Calculated properties

- hydroxylated (101) face of α-cristobalite SiO2 with 4.9 OH nm⁻² present as single silanols, band of the bend of OH bonded to Hf and Zr (the highest in wavenumber of 3 such; one mode per cell) at the reacting site after the step Zr-O-H* + HfCl4 → Zr-O-HfCl3* + HCl (earlier: ZrCl4 binds at O-H and loses Cl as HCl, then H2O replaces the grafted group's Cl with OH, releasing HCl (three times)), 1.6 nm² supercell: rev-vdW-DF2 (remark: such values missed their lab check in r2SCAN+rVV10; the product may have lower forms) harmonic frequency 765 1/cm